NbSn2 (I4/mmm) by PET-OMAD-S (machine-learned potential) → formation energy per atom -0.2 eV/atom
Ba4 Cl1 F7 (Pm) by PET-MAD-S 1.6 (machine-learned potential) (remark: without LO-TO splitting) → ω_max(Γ) 340 cm-1
argon (Ar) (Pm-3n), at 6 GPa by r2SCAN+D3(BJ) → computed minimum vertical band gap 9.774 eV; vs measured: Ar (fcc, Fm-3m) at ambient pressure: band gap = 14.19 eV
Ag2ZrCl6 (R-3) by r2SCAN+D3(BJ) (remark: without LO-TO splitting) → ω_max(Γ) 327 cm-1
Ge4RuP4 (P1), +1.5% biaxial strain in the (001) plane by TPSS → computed band gap 1.1 eV
C1 N1 P2 Ti4 (P-3m1) by DFT-r2SCAN → electronic DOS in a window of about ±0.2 eV centered on the Fermi energy 0.428 states/eV per atom
Ga2 Hf1 N2 V3 (P3m1) by DFT-r2SCAN → volume per atom 13 A^3/atom
Mg5 Pd1 (P-62m) by r2SCAN+D3(BJ)-ATM → volume per atom 19 A^3/atom
Sr2MgAlIn2 (Cm), +2.25% uniaxial strain along [010] by HSEsol+SOC → volume per atom 28 A^3/atom
Br1 F2 Rb1 (R-3m) by AFQMC → cohesive energy 2.786 eV/atom
h-BN (P63/mmc), +3.6% uniaxial strain along [1-100] by r2SCAN+rVV10 → unit-cell edge length a 2.566 Å, unit-cell edge length c 6.454 Å, density ρ 2.289 g/cc, mean distance to the closest neighbouring atom 1.455 Å, shortest B–X distance (X in the first shell) 1.455 Å, longest center-to-vertex distance in the B coordination polyhedron 1.488 Å; vs measured: unstrained BN (h-BN, P63/mmc): a = 2.504, c = 6.66 Å (298 K, X-ray structural analysis); unstrained BN (layered, graphite-like, P63/mmc): density = 2.25 g/cm³
Si1 Ta1 Zr1 (Fmmm) by DFT-r2SCAN → volume per atom 17 A^3/atom
Al1 Mg1 Y2 (Fm-3m) by DFT (LDA) → computed band gap 0.0 eV
Cd1 Hg1 S4 Zn2 (P-42m) by DFT-r2SCAN → hole eff. mass (directional harmonic avg.) 0.320 m_e
Ba1 Sn1 Sr1 Te3 (C2/m) by DFT-PBEsol → mean bond length at the Ba site for 6-fold coordination 3.413 Å, mean bond length at the Sr site for 6-fold coordination 3.323 Å
Au1 Cl3 Cs1 K3 (Pm-3m), +1.5% equibiaxial strain in (111) by DFT-r2SCAN → lowest Γ-point phonon frequency excluding acoustic modes (imaginary reported as negative) 21.47 cm-1, mean clamped-ion dielectric constant 2.563, mean long-wavelength refractive index 1.601, Δn (n_e − n_o) -0.003